First-principles data

monoclinic ZrO<sub>2</sub>, Sr-vacancy pair (Sr<sub>Zr</sub>–V<sub>O</sub>), charge -1, spin 1/2, on the O site with 3 Zr at a mean 2.09 Å, about C1 symmetry, nucleus: Zr with 7 O at 2.04 to 2.29 Å, 3.53 Å from the atom with the most spin
functional: PBEsol on HSE06 geometries
remark: hardly checked against measurements for such a metal; much of the isotropic part may be the PAW potential's error; the isotropic part is numerically unsure by about 3 MHz; the orbital term is left out, and may be large; the isotropic part lacks core polarization
isotropic ⁹¹Zr hyperfine coupling a: -10.6 MHz

gas-phase ligand exchange between ReF6 and AlCl3 to form ReClF5 and AlCl2F
functional: ωB97X-D3(BJ)
Re-Cl distance (new bond in the first product): 2.24 Å
Re-Cl Mayer bond order (new bond in the first product): 1.22
Hirshfeld charge on the Re in the first product: 0.84 e
Al-F distance (new bond in the second product): 1.64 Å
Al-F Mayer bond order (new bond in the second product): 1.15
Hirshfeld charge on the Al in the second product: 0.64 e

reaction PtF<sub>2</sub>* + H* → PtF* + HF* on the Pt(111) surface
functional: rev-vdW-DF2
remark: this method puts whole depositions too far uphill
reaction energy (each species adsorbed separately): -0.50 eV

a regular Si-Si bond near the interface of SiO2 on Si(001) (model 2), 1.9 Å into the Si from interface 1, total charge 0, reaction: Si-Si + NH3 → Si-NH2 + H-Si
functional: HSE06 + transition-state theory with a kT/h prefactor
remark: one path at one site in one model; an end point may not be fully relaxed; more than one step, with one saddle converged; not checked against measurements
log10 of the zero-point-corrected reverse rate per second (at 125 °C): -11.8
log10 of the zero-point-corrected reverse rate per second (at 400 °C): -1.5

Zn diffusion in bulk hcp Ru
functional: DFT (r2SCAN)
remark: this method missed its lab check
energy of the substitutional Zn above the most stable state of Zn there: 0.00 eV
energy of the pair of substitutional Zn and a vacancy on Ru sites above the most stable state of Zn there: 2.55 eV

a-InGaZnO (In:Ga:Zn = 1:1:4), O atom (bonded to 1 In, 1 Ga and 1 Zn; 3.15 Å from the defect) at an O vacancy (charge +2; the missing O was bonded to 2 In and 2 Zn; nearest metals Zn at 2.2 Å, Zn at 2.2 Å, Ga at 2.7 Å, In at 2.8 Å and In at 2.9 Å)
functional: DFT (r2SCAN)
remark: not checked against measurements; a learned potential made the glass; without the cell's charged background, about 0.2 eV higher per unit of positive charge; with the core hole its sign may differ
initial-state O 1s binding-energy shift (relative to its element's mean in the defect-free film): 0.03 eV
initial-state O 1s binding-energy shift (relative to the same atom without the defect): 0.39 eV

AlN, Hf-H pair (Hf<sub>Al</sub>–H<sub>i</sub>), charge +1, spin 1/2, about Cs symmetry, nucleus: N with 4 Al at 1.89 to 1.90 Å, 2.29 Å from the atom with the most spin
functional: PBEsol on HSE06 geometries
remark: this charge is never the stable one
isotropic ¹⁴N hyperfine coupling a: 6.93 MHz
axial ¹⁴N hyperfine coupling b (A∥ = a + 2b): 3.46 MHz
quadrupole coupling eQVzz/h of ¹⁴N: -0.08 MHz
net spin on the atom (in its Voronoi cell): 0.066 electrons

bare InP(110), etch step (*Cl)(*PCl)InCl2 → the surface without it + InCl3(g) (InCl3 leaving; once the site has reacted with 3 Cl2), 1.47 nm² cell
functional: rev-vdW-DF2//r²SCAN+rVV10
remark: not checked against measurements; it's only for a move to another site
reaction energy (to the adsorbed products, before desorption): 0.00 eV

GaN, W at an interstitial site (W<sub>i</sub>), charge +1, spin 1/2, about Cs symmetry, nucleus: N with 3 Ga at 1.96 to 2.00 Å and 1 W at 2.15 Å, 2.15 Å from the atom with the most spin, mean of 2 alike
functional: PBEsol on HSE06 geometries
isotropic ¹⁴N hyperfine coupling a: 2.85 MHz
axial ¹⁴N hyperfine coupling b (A∥ = a + 2b): 3.41 MHz
quadrupole coupling eQVzz/h of ¹⁴N: -0.80 MHz
net spin on the atom (in its Voronoi cell): 0.072 electrons

In vacancy near the HfO<sub>2</sub>/InAs(001) interface with In termination, 1.0 Å into the InAs from interface 2, the lower cation-terminated (001) face of InAs against HfO2, at a site bonded to 2 As + 2 O
functional: HISS
remark: one site in one model; shallow levels aren't counted; the defect moves or rebonds away from this site
stable charge with the Fermi level at the VBM of InAs: 3 e
stable charge with the Fermi level at the CBM of InAs: 1 e

arsenic substituted on an Si site at the coincidence interface of Pnma NiSi(010) with Ta-terminated TaN(0001) in the WC structure, one solute atom per 1.42 nm², matched at 5:19 surface cells, rotated by 7.4°, TaN strained by 3.5% and -3%
functional: DFT-PBEsol
remark: not checked against measurements; an idealized interface, with no sites tried inside the TaN
segregation energy from a substitutional site in bulk NiSi (negative if bound) (most stable site): -0.28 eV

diamond-cubic Ge (Fd-3m), In on Ge's site next to interstitial Li, at the measured lattice, charge 0, atom: Li with 9 Ge at 2.57 to 2.87 Å and 1 In at 2.59 Å, part of the defect
functional: HSE06 ΔSCF on r²SCAN geometries
remark: such values missed their lab check, which had only other elements; one k-point can split like atoms by about 0.3 eV
core-level Li 1s binding-energy shift (relative to interstitial Li at charge +1): -0.35 eV

hexagonal La<sub>2</sub>O<sub>3</sub>(0001) dosed from the pristine state to 5.8 adsorbed HCl per nm², reaction HCl(g) → HCl(surface, split or whole), 1.20 nm² cell
functional: HSE06//r²SCAN+rVV10
remark: not checked against measurements; a rebuilt layer, which a real surface needn't reach
mean reaction energy (from zero up to this coverage): -1.99 eV
mean reaction energy (from 3.3 per nm² up to this coverage): -1.77 eV

one tungsten adatom on a 1×1 commensurate titanium overlayer two atomic layers thick on Ta(110)
functional: DFT-PBEsol
remark: the added element's arrangement is assumed
energy change on exchange with a surface atom: -1.384 eV

HfO2 (Pca21), Mg on Hf's site next to Ta on Hf's site, charge -2, spin 1/2, about C1 symmetry, nucleus: Hf with 7 O at 2.04 to 2.23 Å, 3.45 Å from the atom with the most spin
functional: PBEsol on HSE06 geometries
remark: the electron may be partly the host's own
net spin on the atom (in its Voronoi cell): 0.014 electrons

Y–Gd co-doped polar o-phase HfO<sub>2</sub> (Pca2_1) with Y on 6.25% and Gd on 6.25% of cation sites, compensated by vacancies on 3.12% of O sites, stress-free, one quasi-random Hf28Y2Gd2O62 cell, uniform polarization reversal with oxygen crossing the cation planes, through Pbcm
functional: r²SCAN+rVV10
remark: 4f levels left out
volume per cation site (at the transition state): 33.43 Å³
calculated band gap (at the transition state): 3.76 eV

reaction Cu(hfac)(vtms)(g) + 11/2 H2O2(g) → Cu(s) + vtms(g) + 5 CO2(g) + 3 H2O(g) + 6 HF(g), hfac: hexafluoroacetylacetonate, vtms: vinyltrimethylsilane, SiC5H12
functional: r²SCAN+rVV10//rev-vdW-DF2
remark: this method missed its lab check, putting depositions too far uphill
electronic reaction energy: -18.90 eV
reaction free energy with each gas at 1 bar (200 °C): -25.09 eV
reaction free energy with each gas at 1 bar (300 °C): -26.29 eV
reaction free energy with each gas at 1 bar (400 °C): -27.48 eV

Ga-Zn-O in the amorphous phase (Ga:Zn at. ratio 1:5), O atom (of a hydroxyl; neighbours Zn at 1.98 Å (which has 4 O), Zn at 2.07 Å (5 O), Zn at 2.40 Å (5 O); H at 0.977 Å; 0.98 Å from the defect) at interstitial H (charge +1; as a hydroxyl; nearest metals Zn at 2.4 Å, Zn at 2.5 Å, Zn at 2.6 Å, Zn at 2.8 Å and Zn at 2.8 Å), 1 eV broadening, energy scale calibrated to ZnO's measured peak
functional: LAK with a full core hole on r²SCAN geometries
remark: such values missed their lab check; a learned potential made the glass
onset of the O K-edge absorption (where the cross-section reaches 0.25 Mb): 533.36 eV
centroid of the O K-edge absorption (over 528 to 548 eV): 539.48 eV
peak energy of the O K-edge absorption (1st of 3 peaks): 535.8 eV
peak energy of the O K-edge absorption (2nd of 3 peaks): 543.0 eV
peak energy of the O K-edge absorption (3rd of 3 peaks): 546.8 eV

Ga-Zn-O in the amorphous phase (Ga:Zn at. ratio 2:1), Ga atom (bonded to 4 O; 3.29 Å from the defect) at an O vacancy holding two H (charge +2; as one H on metal and a hydroxyl; the missing O was bonded to 2 Ga and 1 Zn; nearest metals Zn at 1.7 Å, Ga at 1.8 Å, Ga at 3.1 Å, Ga at 3.3 Å and Ga at 3.3 Å)
functional: DFT (r2SCAN)
remark: not checked against measurements; a learned potential made the glass; includes a lasting rearrangement of the glass; without the cell's charged background, about 0.2 eV higher per unit of positive charge; with the core hole its sign may differ
initial-state Ga 1s binding-energy shift (relative to its element's mean in the defect-free film): -0.34 eV
initial-state Ga 1s binding-energy shift (relative to the same atom without the defect): 0.09 eV

protolytic ligand substitution of Al(C<sub>2</sub>H<sub>5</sub>)<sub>3</sub>(g) with CH<sub>3</sub>C(O)OH(g) that produces Al(CH<sub>3</sub>C(O)O)(C<sub>2</sub>H<sub>5</sub>)<sub>2</sub>(g) and releases C<sub>2</sub>H<sub>6</sub>(g)
functional: PW6B95-D3(BJ)//ωB97X-D3(BJ)
reaction enthalpy at 298 K: -236.0 kJ/mol

amorphous In-Ga-Zn oxide (In:Ga:Zn = 3:2:1), O atom (bonded to 2 In and 1 Ga at 1.84 to 2.15 Å), defect-free, quenched sample 4
functional: HSE06 on r²SCAN geometries
remark: such values missed their lab check; a learned potential made the glass
quadrupole coupling C_Q of ¹⁷O: 5.51 MHz

gas-phase dissociative ionization e⁻ + Ni(NMe2)2 → Ni(NMe2) + NMe2⁺ (rearranged) + 2 e⁻
functional: B2GP-PLYP-D3(BJ)//ωB97X-D3(BJ)
remark: not checked against measurements; a ground state's spin is unsure; spin-contaminated; an electronic state is unsure
thermochemical threshold energy at 0 K: 9.03 eV

TaN (No. 189), migration of the Cu interstitial
functional: RPBE on r²SCAN geometries
remark: not checked against measurements
migration barrier (along [001]): 2.22 eV
migration barrier (in all three dimensions): 2.67 eV
energy of the true interstitial above the lowest form, where it takes a host atom's site: 0.71 eV
migration barrier as a true interstitial, never resting on a host atom's site: 1.51 eV

amorphous In-Zn oxide (In:Zn = 1:2), In atom (bonded to 6 O at 2.05 to 2.48 Å), defect-free, quenched sample 7
functional: HSE06 on r²SCAN geometries
remark: such values missed their lab check, which had only other elements; a learned potential made the glass
quadrupole coupling C_Q of ¹¹⁵In: -292 MHz

[La(C<sub>2</sub>H<sub>5</sub>O<sub>7</sub>P<sub>2</sub>)(H<sub>2</sub>O)<sub>5</sub>](aq), distorted dodecahedral, singlet, ligand bound by 3 phosphoryl O, protonated at alcohol O and phosphoryl O; ligand, in any protonation state: 1-hydroxyethane-1,1-diphosphonate
functional: B3LYP-D4/C-PCM with no outer waters
O-H bond length of the most positive H: 0.971 Å
zero-point energy: 561.3 kJ/mol
coordination number of La: 8

In-Zn-O in the amorphous phase (In:Zn at. ratio 5:1), In atom (bonded to 5 O; 2.57 Å from the defect) at an O vacancy holding two H (charge 0; as two H on metals; the missing O was bonded to 3 In; nearest metals In at 1.8 Å, In at 2.2 Å, In at 2.3 Å, In at 3.1 Å and In at 3.3 Å)
functional: LAK on r²SCAN geometries
remark: such values missed their lab check, which had only other elements; a learned potential made the glass; includes a lasting rearrangement of the glass
quadrupole coupling C_Q of ¹¹⁵In: -151 MHz

HfO<sub>2</sub>:Ho (Pca2₁, 6.25% cation-site substitution, 1.56% of O sites vacant for charge balance), stress-free, one quasi-random Hf30Ho2O63 cell, uniform polarization reversal with oxygen crossing the cation planes, through Pbcm
functional: DFT (r2SCAN)
remark: not checked against measurements
switching barrier: 175.6 meV per formula unit
energy of the reversed state relative to the start, with the dopants left in place: 3.2 meV per formula unit
spontaneous polarization (half the charge switched along c): 68.4 μC/cm²

surface dissociation step Hf(NH<sub>3</sub>)F* + * → Hf(NH<sub>2</sub>)F* + H* on Hf/N-terminated HfN(100)
functional: harmonic transition-state theory on RPBE//rev-vdW-DF2
remark: the barrier may be too low, as DFT didn't follow the whole path
log10 of the forward rate constant in s⁻¹ (200 °C): 11.8
log10 of the forward rate constant in s⁻¹ (300 °C): 11.9
log10 of the forward rate constant in s⁻¹ (400 °C): 12.0
log10 of the backward rate constant in s⁻¹ (300 °C, per site at unit coverages): -2.9

O<sub>3</sub> on clean ZrN(100), coverage 0.73 per nm², intact
functional: r²SCAN+rVV10
remark: the program warned about an electronic state; at best metastable, as a reacted form is lower in r2SCAN+rVV10
net Bader charge on the adsorbate: -1.47 e
work function change on adsorption: 0.57 eV

In-Ga-O in the amorphous phase (In:Ga at. ratio 3:1), O atom (of a hydroxyl; neighbours In at 2.08 Å (which has 5 O), In at 2.24 Å (6 O); H at 0.990 Å; 0.99 Å from the defect) at interstitial H (charge -1; as a hydroxyl; nearest metals In at 2.6 Å, In at 2.6 Å, In at 3.0 Å, In at 3.0 Å and Ga at 3.2 Å)
functional: DFT (r2SCAN)
remark: such values missed their lab check; a learned potential made the glass; it may ionize in a larger cell; metals trap two of the electrons, and in HSE06 such forms are almost never as stable as charge +1; includes a lasting rearrangement of the glass
quadrupole coupling C_Q of ¹⁷O: 6.43 MHz
field-gradient asymmetry η: 0.47

In-Ga-O in the amorphous phase (In:Ga at. ratio 1:2), Ga atom (bonded to 4 O; 3.63 Å from the defect) at an O vacancy with one H 3.4 Å away (charge +1; as H on metal; the missing O was bonded to 1 In and 3 Ga; the metals nearest to the vacant site are Ga at 1.8 Å, Ga at 2.0 Å, Ga at 2.2 Å, In at 2.7 Å and Ga at 3.3 Å)
functional: DFT (r2SCAN)
remark: not checked against measurements; a learned potential made the glass; without the cell's charged background, about 0.2 eV higher per unit of positive charge; with the core hole its sign may differ
initial-state Ga 1s binding-energy shift (relative to its element's mean in the defect-free film): -0.15 eV
initial-state Ga 1s binding-energy shift (relative to the same atom without the defect): -0.05 eV

Zn2SnO4 (P4122) with Mo on 12.5% of the Zn sites (3.1×10²¹ cm⁻³), periodic array of neutral dopants, site beside 6 O, at the undoped r2SCAN lattice, no spin-orbit coupling
functional: TASK on r²SCAN geometries
remark: not checked against measurements; one dopant per cell can't show mixed charge states
number of free electrons per dopant: 1